{"formula": "C17H22B10", "sg": "P-1", "case": "at 1 GPa", "xc": "r2SCAN+D3(BJ)", "remark": "doubtful", "conduction-band effective mass [m_e]": 4.01}
{"formula": "LiIrNiGa", "sg": "F-43m, no. 216", "xc": "GGA-PBEsol", "remark": "without LO-TO splitting", "ω_max(Γ) [1/cm]": 487}
{"formula": "WMo2O8", "sg": "P-3m1, no. 164", "xc": "r2SCAN+rVV10", "lattice parameter along the a axis [Å]": 5.654, "lattice constant c [Å]": 5.983, "ρ [g/cm^3]": 5.050, "average nearest-neighbor distance [Å]": 1.790}
{"formula": "MgCd4Zn3Te8", "sg": "P3m1, no. 156", "xc": "r²SCAN", "computed smallest direct gap [eV]": 1.222}